crystal, space group, method, remark, result
Pd3Cu2Ge, Cmmm, LDA, doubtful: it includes the strain energy of another functional's geometry, energy of formation -0.31 eV per atom
PtPd6Au, Fm-3m, SevenNet-l3i5 (machine-learned potential), -, longitudinal speed of sound in a polycrystal 4.236 km/s; transverse speed of sound in a polycrystal 1.942 km/s; elastic Debye temperature 260.1 K